DFT results

* TaC in Fm$\bar{3}$m, no. 225, unsupported 0.22-nm-thick nanosheet with (100) faces, made, 1-atom-thick layer: RPBE on rescaled r2SCAN geometries maximum magnetic moment per atomic site 0.67 Bohr magnetons, algebraically smallest magnetic moment on any atom (largest moment defined as positive) -0.07 Bohr magnetons, net magnetic moment per 2-atom cell (sum of atomic moments) 0.60 Bohr magnetons
* NbAs in I4$_1$md, no. 109, freestanding NW (wire axis ∥ [100], D = 1.65 nm), modeled as a periodic Nb$_{21}$As$_{21}$ cell of 42 atoms: RPBE on rescaled r2SCAN geometries (remark: partly reconstructed from the ideal cut; its moments gain little, and may vanish with more k-points) maximum magnetic moment per atomic site 0.52 Bohr magnetons, algebraically smallest magnetic moment on any atom (largest moment defined as positive) -0.09 Bohr magnetons, net magnetic moment per 42-atom cell (sum of atomic moments) 0.66 Bohr magnetons
* AlN in P63mc, cleavage on the (11-22) plane, wurtzite structure, a corrugated cut whose sides interlock by 0.31 Å, with Al outermost on one side and N on the other: DFT-r2SCAN (remark: may depend on the slab's thickness; this cut was chosen for its relaxed work, and a flat one may break fewer bonds) max. atomic magnetic moment (rigid cleavage, fully separated) 0.60 Bohr magnetons
* VAl$_3$ in I4/mmm, no. 139, decohesion between adjacent (110) planes, D0₂₂, cleaved between planes 1.32 Å apart, Al-terminated on one face and V+Al-terminated on the other: DFT-r2SCAN (remark: r2SCAN probably overstates the clean faces' magnetism) maximum local magnetic moment at a rigid opening of 0.6 Å 1.11 Bohr magnetons, maximum local magnetic moment at a rigid opening of 0.8 Å 1.55 Bohr magnetons, maximum local magnetic moment at a rigid opening of 1.05 Å 1.76 Bohr magnetons, maximum local magnetic moment at a rigid opening of 1.4 Å 2.02 Bohr magnetons, maximum local magnetic moment at a rigid opening of 1.9 Å 2.06 Bohr magnetons, maximum local magnetic moment at a rigid opening of 2.6 Å 2.08 Bohr magnetons
* Ru in P6$_3$/mmc, no. 194, unsupported 0.68-nm-thick nanosheet with (11$\bar{2}$0) faces, made, slab of 5 atomic layers, ordered F adlayer (5 atoms/nm²) on the top surface: RPBE on rescaled r2SCAN geometries (remark: functionals differ widely on its moments) maximum magnetic moment per atomic site 0.53 Bohr magnetons, algebraically smallest magnetic moment on any atom (largest moment defined as positive) -0.38 Bohr magnetons, net magnetic moment per 11-atom cell (sum of atomic moments) 0.37 Bohr magnetons
* Co in Fm-3m, free-standing 3 nm thick (111) film, 15 atomic layers: r2SCAN on rescaled PBEsol geometries maximum magnetic moment per atomic site 1.91 Bohr magnetons, algebraically smallest magnetic moment on any atom (largest moment defined as positive) 1.87 Bohr magnetons, net magnetic moment per 15-atom cell (sum of atomic moments) 28.26 Bohr magnetons
* Nb$_3$Al in Pm$\bar{3}$n, no. 223, freestanding NW (wire axis ∥ [110], D = 0.86 nm), modeled as a periodic Al$_6$Nb$_{18}$ cell of 24 atoms: DFT-r2SCAN (remark: magnetic here, unlike the bulk, perhaps spuriously; functionals differ widely on its moments) maximum magnetic moment per atomic site 0.63 Bohr magnetons, algebraically smallest magnetic moment on any atom (largest moment defined as positive) -0.14 Bohr magnetons, net magnetic moment per 24-atom cell (sum of atomic moments) 1.72 Bohr magnetons
* Nb in Im$\bar{3}$m, no. 229, freestanding NW (wire axis ∥ [100], D = 0.46 nm), 3 atoms per unit cell: PBEsol on rescaled r2SCAN geometries (remark: functionals differ widely on its moments) maximum magnetic moment per atomic site 0.00 Bohr magnetons
* Al$_2$Sc in Fd$\bar{3}$m, no. 227, unsupported 0.69-nm-thick nanosheet with (100) faces, made, 7-layer slab, Al-terminated on both sides: PBEsol on rescaled r2SCAN geometries (remark: the relaxation wasn't fully converged; functionals differ widely on its moments) maximum magnetic moment per atomic site 0.00 Bohr magnetons